Simulation summary

Compound, Case, Theory, Remark, E_ads of the molecule (negative = bound) [eV]
a-HfO2 slab with 6.7 surface OH per nm², "(cyclopentadienyl)trimethoxohafnium adsorbed on a full inhibitor layer of butanethiol (bound by BuSH + OH* → C4H9S* + H2O; 3.3 per nm²), supercell area of 1.19 nm²", rev-vdW-DF2//r2SCAN+rVV10, not checked against measurements; one patch of a glass that a learned potential made, -0.64
clean (0001) surface of ruthenium, "tricarbonyl(trimethylenemethane)ruthenium adsorbed on a full inhibitor layer of (tert-butyl)(dimethylamino)dimethylsilane (bound by SiMe2(tBu)(NMe2) → SiC8H20N* + ½ H2; 1.9 per nm²), less one molecule per cell,, supercell area of 1.57 nm²", optB88-vdW//r2SCAN+rVV10, not checked against measurements, -2.54